[PBEsol] Ta2Nb2CN (P3m1), biaxial ε_∥ = +1%, (11-20) plane: lowest zone-center optical phonon frequency (negative if imaginary) = 69.93 cm-1
[PBEsol] CoNiAl2 (Cm): lowest zone-center optical phonon frequency (negative if imaginary) = 153.4 cm-1, e-ph coupling constant = 0.237, 300 K electron mean free path = 9.390 nm
[HSE06] Li3YAs2 (P-3m1): computed minimum vertical band gap = 1.821 eV
[HSE06] Pb2ZnO2Br2 (C2/m): computed VBM–CBM gap = 3.2 eV
[LDA] Ba2Ga2O5 (C2/m) (remark: doubtful: it includes the strain energy of another functional's geometry): formation energy per atom = -2.6 eV atom⁻¹
[rVV10] Pb2HgO2I2 (C2/m): lowest zone-center optical phonon frequency (negative if imaginary) = 45.84 cm-1
[PBEsol] LiAgPtSn (F-43m), on the lattice of LiMgPtSn: average nearest-neighbor distance = 2.778 Å, mean distance d_avg of the 8 nearest atoms from the Ag site = 2.778 Å
[PBEsol] GaAl3B2As6 (P3m1) (remark: without LO-TO splitting): ω_max(Γ) = 651 cm-1